Compound & System & Functional & Remark & Most stable defect charge state with the Fermi energy at the amorphous Si3N4 valence-band edge [e] & Stable defect charge for the Fermi level at the bottom of the conduction band of amorphous Si3N4 [e] \\
\hline
interstitial B near the interface of SiO2 on Si3N4 & 1.1 Å into the amorphous Si3N4 from interface 2, bonded to 1 N + 2 O at charge +3, bonded to 1 N + 1 O + 1 Si at charge -1 & HISS & one site in one model; shallow levels aren't counted; includes a wider rearrangement of the stack; its rebonding leaves an atom further out short of a bond & 3 & -1 \\